Simulation summary

Compound & Space group & System & Theory & Remark & Result \\
\hline
Si(111) with all top-layer Si atoms singly H-terminated & - & reaction Si-H* + InMe3 → Si-InMe2* + CH4 (ligand exchange on a hydrogen-ended surface), A$_{cell}$ = 1.15 nm² & HSE06-D3(BJ)//r2SCAN+rVV10 with a CCSD(T) cluster correction & not checked against measurements & ΔE$_{ads}$ of the pre-reaction complex (negative when bound) -0.51 eV; reaction energy with reactants and products at infinite separation -1.28 eV; reaction energy from isolated reactants to adsorbed products (before desorption) -1.46 eV; E$_{des}$ of the gas-phase product 0.17 eV \\
ZnO & - & complex formed by a Zn vacancy and a F-for-O substitution, charge 0, spin 1/2, about C1 symmetry, nucleus: O with 3 Zn at 2.00 to 2.01 Å, with the most spin & HSE06 & - & ¹⁷O Fermi contact term -54.9 MHz; ¹⁷O anisotropic hfi parameter (A∥ − a)/2 -125 MHz; quadrupolar coupling constant χ of oxygen-17 -13.1 MHz; η 0.01; site spin magnetisation (Voronoi-cell integration) 0.852 electrons; s-projected spin magnetization within the atom's PAW sphere 0.013 electrons \\
bare (0001) face of cobalt & - & isopropoxodimethylaluminium adsorbed, 0.84 nm² periodic slab, gas held at 10 Pa & transition-state theory on rev-vdW-DF2//r2SCAN+rVV10 & this method missed its lab check on desorption & log10 of the equilibrium fractional coverage by the intact molecule at 250 °C, ignoring reactions -0.2 \\
gaseous MoSCl2 & - & name: dichlorosulfidomolybdenum & CCSD(T)//ωB97X-D3(BJ) & not checked against measurements; spin-contaminated & vertical detachment energy of the anion 2.58 eV \\
4H-SiC & - & interstitial Fe, 4H polytype, -2 charge state, defect concentration 1×10²⁰ cm⁻³, free-carrier scattering neglected & r2SCAN + T-matrix and Boltzmann transport & this method missed its lab check on dopants that give free carriers; the defect's scattering is probably a little low & average inverse phonon lifetime due to defects at 2 THz 0.44 ns⁻¹; average inverse phonon lifetime due to defects at 3 THz 2.7 ns⁻¹; average inverse phonon lifetime due to defects at 4 THz 11 ns⁻¹; average inverse phonon lifetime due to defects at 6 THz 140 ns⁻¹; average inverse phonon lifetime due to defects at 8 THz 160 ns⁻¹; average inverse phonon lifetime due to defects at 12 THz 87 ns⁻¹ \\
InSb & - & interstitial Al & r2SCAN+rVV10 with HSE06 band edges & a lower state may be missing; this method missed its lab check & maximum stable charge state, q$_{max}$ 1 e; minimum stable charge q$_{min}$ 0.00 e \\
monoclinic InGaZnO$_{4}$ & P2/m, no. 10 & complex formed by an O vacancy and an Al-for-Zn substitution, cation-ordered cell, O site with 3 In + 1 Zn neighbours and average bond length 2.12 Å, M = 0 μB at charge +3, M = 1 μB at charge +2 & HISS & one charge is never the lowest (negative U); the pair isn't bound at some charges; from an extrapolated curve; such barriers missed their lab check, and real ones can be far lower & classical electron capture barrier at charge +3 from the configuration coordinate diagram 0.00 eV; Marcus-theory energy barrier to electron capture, initial charge +3 0.01 eV; Marcus barrier for hole capture in charge state +2 1.21 eV \\
5-fold site on the ScF$_{3}$(100) surface & - & ligand transfer F* + Si(CH3)4 → CH3* + SiF(CH3)3, which hands CH3 to a top Sc atom (originally bonded to 5 F), 1.62 nm² slab cell & rev-vdW-DF2//r2SCAN+rVV10 & not checked against measurements & ΔE$_{ads}$ before reaction (negative if bound) -0.69 eV; reaction energy from the separated reactants to the adsorbed products, before desorption 0.33 eV; reaction energy from the separated reactants to the separated products, in the surface's lowest form found 1.35 eV \\
ring-opening reaction of cyclo[C(CH$_{2}$CH$_{3}$)(O)CCCCH]* to adsorbed CH$_{3}$CH$_{2}$C(C)(O)CHCC over Ru(10$\bar{1}$5) & - & - & harmonic transition-state theory on RPBE//rev-vdW-DF2 & the barrier may be too low, as DFT didn't follow the whole path & log10(k$_{1}$/s⁻¹), forward step, T = 200 °C 10.4; log10(k$_{1}$/s⁻¹), forward step, T = 300 °C 10.9; log10(k$_{1}$/s⁻¹), forward step, T = 400 °C 11.3; lg(k$_{rev}$/s⁻¹) at 300 °C 1.7 \\
a-HfO$_{2}$ with a surface OH coverage of 6.7 per nm² & - & reaction O-H* + Hf(MeCp)2Me(OMe) → O-Hf(MeCp)2Me* + MeOH (Hf(MeCp)2Me(OMe) = methoxo(methyl)bis(methylcyclopentadienyl)hafnium), 1.19 nm² periodic slab, gas held at 10 Pa & transition-state theory on r2SCAN+rVV10 & this method missed its lab check on sticking probabilities; a lower path may exist; one patch of a glass that a learned potential made & log10 of the net turnover frequency in s⁻¹ at 150 °C, neglecting competing reactions -0.3; log10 of the net turnover frequency in s⁻¹ at 250 °C, neglecting competing reactions 1.4; log10 of the net turnover frequency in s⁻¹ at 350 °C, neglecting competing reactions 0.8; log10 of the net turnover frequency in s⁻¹ at 450 °C, neglecting competing reactions 0.2 \\
beta-Si3N4 & P63/m & Si on N's site next to a vacancy of N, charge -3, spin 1/2, on the N site with 3 Si at a mean 1.74 Å and the N site with 3 Si at a mean 1.74 Å, about C1 symmetry, nucleus: Si with 3 N at 1.74 to 1.79 Å and 1 Si at 2.20 Å, 4.74 Å from the atom with the most spin & PBEsol on HSE06 geometries & - & site spin magnetisation (Voronoi-cell integration) 0.046 electrons \\
cubic RuAl & Pm$\bar{3}$m, no. 221 & [001] shear on (110) at fixed hydrostatic p = 8 GPa, other σ$_{ij}$ relaxed, σ and ε taken with respect to the unsheared state at p & r²SCAN & run without spin, though a magnetic state lies lower at the highest stress & volumetric strain at a shear strain of 1.4% 0.0 %; volumetric strain at a shear strain of 3.5% 0.1 %; volumetric strain at a shear strain of 7% 0.3 %; volumetric strain at a shear strain of 10.5% 0.6 %; volumetric strain at a shear strain of 14% 1.1 %; volumetric strain at a shear strain of 17.5% 1.7 % \\
second intermediate in the aqueous cleavage of the Si-Si bond of SiH3-SiH3 (a cluster model of silicon) by HF2⁻ & - & 3 further explicit waters, etchant at 1 mol/L, associative path; at this point: with the bond broken and a new group on the center & ωB97M-V/SMD//B3LYP-D4 & - & charge of the central Si in Knizia's intrinsic atomic orbital scheme 1.06 e; net atomic charge of the leaving Si from IAO population analysis -0.28 e; Si-F WBO (newly formed bond) 0.55 \\
ferroelectric LiTaO$_{3}$ & R3c, no. 161 & Ru-for-Ta substitution & DD-RSH-CAM & - & minimum Ru–O interatomic distance in charge state -3 2.07 angstrom; magnitude of the Ru displacement from its lattice site for defect charge -3 0.12 angstrom \\
bare AlN(10-10) & - & N atom (bonded to 2 H and C, and to Al of the surface; donating an H bond to N) of intact adsorbed aniline, coverage 1.08 per nm² & r2SCAN+rVV10 & - & shortest N–H bond 1.02 angstrom; maximum bond distance r$_{max}$(N–H) 1.05 angstrom; bond length d(N-C) 1.43 angstrom; length of the N-Al bond to the substrate 2.03 angstrom; hydrogen-bond distance from the donated H to the N acceptor 1.97 angstrom; height h above the top non-H atom of the adsorbate-free slab 1.8 angstrom \\
aqueous [Ru(OH)3(H2O)3]⁺ & - & octahedral, triplet & ωB97M-V/SMD//B3LYP-D4 with 12 explicit outer waters & - & mean net charge of the outer water shell from IAO population analysis 0.36 e \\